First-principles data

Ti$_2$Ni (I4/mcm, tetragonal) was studied in r2SCAN, where its occupation n_3d per Ti atom equals 2.9, its titanium 3d band centre (filled states only, Fermi level at zero) equals -1.40 eV, its occupation n_3d per Ni atom equals 8.8 and its nickel 3d band centre (filled states only, Fermi level at zero) equals -2.68 eV.

Ba$_2$CeSnO$_6$ (Fm-3m, cubic) was studied in r2SCAN shifted to the HSE06 gap, where its long-wavelength index of refraction equals 1.99, its electronic dielectric constant equals 3.97, its index of refraction at 589 nm equals 2.04, its Abbe number V$_d$ equals 32, its direct absorption edge (α = 1 μm⁻¹) equals 4.58 eV and its computed optical absorption onset relative to E$_g$ equals 0.30 eV.

Within r2SCAN, NiIr$_3$ (P4/mmm, tetragonal) is found to have a net spin moment of 0.10 μB/atom.

Within r2SCAN, Pd$_2$Cu$_2$Au (C2/m, monoclinic) (remark: metallic, and in good metals electrons carry most of the heat) is found to have a K/G of 4.09, a longitudinal speed of sound of 4.21 km/s, a v$_t$ of 1.81 km/s, a Debye velocity of 2.04 km/s, a θ$_{Debye}$ of 252 K and a κ$_L$,min of 0.74 W/(m K).

SrAuSn (Pnma, orthorhombic) was studied in r2SCAN, where its density of states at the Fermi level equals 0.29 per eV per atom.

Within r2SCAN, Ag4Bi2O5 (Pnna) is found to have a hole effective mass along the c axis of 1.9 m_0, a m*$_h$,a of 3.7 m_0 and a m$_h$* along b of 3.8 m_0.

Within r2SCAN, Au$_8$Sn$_2$Ge (C2/m, monoclinic) is found to have a Fermi-level DOS including spin-orbit effects of 0.34 per eV per atom.

K2CrSe3 (C2/c) was studied in r2SCAN+rVV10, where its shortest Cr–Se distance equals 2.31 Å and its shortest K–Se distance equals 3.24 Å.

BaCuCrS$_3$ (Cmcm, orthorhombic) was studied in r2SCAN, where its heat of formation equals -1.31 eV/atom.

CoAu$_2$Sn$_4$ (C2/m, monoclinic) was studied in r2SCAN, where its shortest Co–Sn distance equals 2.58 Å and its shortest Au–Sn distance equals 2.76 Å.

CsInI4 (P21/c) was studied in r2SCAN+rVV10, where its shortest In–I distance equals 2.72 Å and its shortest Cs–I distance equals 3.95 Å.

Cu2Cr2O7 (C2/c) was studied in HSE06, where its max. abs. magnetic moment per Cr atom (within atomic spheres) equals 0.74 μB, its max. abs. magnetic moment per Cu atom (within atomic spheres) equals 0.73 μB and its max. abs. magnetic moment per O atom (within atomic spheres) equals 0.10 μB.